Computed values

monoclinic Rb$_2$VSe$_2$S [C2/m]; r2SCAN+SOC; r2SCAN E$_g$ w/ SOC 0.86 eV